First-principles data

With r²SCAN+SOC, we obtain for the (100) surface of SrPdCuGe2 in I-4m2 (4.3 Å film) a WF of 3.54 eV.
With r²SCAN, we obtain for V<sub>Sb</sub><sup>0</sup> in a sheet of InSbSe<sub>3</sub> (cell size N<sub>atoms</sub> = 35) (remark: doubtful) a WF of 5.76 eV.
With TM, we obtain for the (11-20) face of W<sub>4</sub>C<sub>3</sub> in No. 166 (7.5 Å thick film) a WF of 4.61 eV.
With DFT-LDA, we obtain for the (100) face of Ga<sub>2</sub>AlN<sub>2</sub>As in No. 44 (6.8 Å thick film) a WF of 4.29 eV.
With GGA-PBEsol, we obtain for the (001) surface of YCu4 in I4/mmm (6.7 Å film) a WF of 3.60 eV.
With HSE, we obtain for the (110) surface of HfAuIn in I4/mmm (9.5 Å film) a WF of 4.44 eV.
Calculations on the (10-10) face of MgAu<sub>4</sub>Zn<sub>2</sub>Al in No. 166 (6.5 Å thick film) with GGA-PBEsol yield a WF of 4.36 eV.
Calculations on the (110) face of RuNi<sub>3</sub>Al<sub>4</sub> in No. 123 (8.3 Å thick film) with HSE yield a WF of 4.86 eV.
Calculations on the (100) surface of Au3Ag2Sn2 in C2/m (9.9 Å film) with HSE yield a WF of 4.30 eV.
With GGA-PBEsol, we obtain for the (010) face of Ba<sub>2</sub>IrO<sub>3</sub> in No. 71 (4.0 Å thick film) (remark: doubtful) a WF of 1.68 eV.
Calculations on the (001) face of MgSc<sub>6</sub>Ir<sub>5</sub> in No. 71 (13.7 Å thick film) with HSE yield a WF of 3.73 eV.
With r²SCAN, we obtain for the (101) face of HfV<sub>2</sub>Ga<sub>4</sub> in No. 139 (8.0 Å thick film) a WF of 4.66 eV.